| Compound | Space group | Case | Functional | Density of states N(E) averaged over approximately EF ± 0.4 eV [states/eV per atom] |
|---|---|---|---|---|
| Ba₅Ga₅Sn | P6̄m2 | Sr_Ba center (14-fold site), sublattice concentration 1/15 | DFT-LDA | 0.417 |
| NbRh | Pmma | Cd_Rh center (site 1 of 2), sublattice concentration 1/12 | r2SCAN meta-GGA | 0.827 |